DFT results

Task: estimate the CHGNet 0.3.0 (machine-learned potential) result for B2 MgY (+1.6% uniaxial strain along [110]).
Answer: min. optical phonon freq. at Γ (imag. as negative) 150.4 cm-1

Q: What does MACE-MPA-0 (machine-learned potential) give for Pb$_{2}$SSe (space group P3m1)?
A: The Voigt–Reuss–Hill shear modulus is 15.22 GPa, the Young's modulus (Voigt–Reuss–Hill average) is 39.09 GPa, the C$_{11}$ is 53.90 GPa, the C$_{12}$ is 26.28 GPa, the C$_{13}$ is 19.05 GPa and the C$_{33}$ is 40.40 GPa.

Task: estimate the rigid-ion Morse (force field) result for CaZn$_{2}$O$_{3}$ (space group I4/mmm).
Answer: C$_{44}$ 20.28 GPa, Poisson's ratio (Voigt–Reuss–Hill average) 0.344, longitudinal wave velocity of the polycrystalline aggregate 6.090 km/s, aggregate shear-wave velocity V$_{S}$ 2.970 km/s and θ$_{D}$ from elastic constants 447.1 K

Q: What does DFT-PBEsol give for Sr$_{6}$SnPbO$_{2}$ (space group Fm$\bar{3}$m)?
A: The formation energy is -1.6 eV atom⁻¹.